{"formula": "ordered Hf₀.₅Zr₀.₂₅Ti₀.₂₅N", "sg": "Cm, No. 8", "case": "-1.5% biaxial strain in the (001) plane", "xc": "LDA", "a-axis length [Å]": 10.20, "cell parameter along the b axis [Å]": 3.080, "lattice parameter c [Å]": 5.485, "theoretical density [g/cm³]": 10.82, "average distance from each atom to its closest neighbor [Å]": 2.165, "shortest Hf–X distance (X in the first shell) [Å]": 2.165}
{"formula": "GeBiInTe4", "case": "sheet", "xc": "PBE", "remark": "doubtful", "IP [eV]": 5.2}
{"formula": "Ir₃Ga", "sg": "P6₃/mmc, No. 194", "xc": "PET-OMat-S (machine-learned potential)", "V/N [A^3/atom]": 15}
{"formula": "WSe₃", "sg": "C2/m, No. 12", "xc": "PBE", "theoretical energy gap [eV]": 0.0}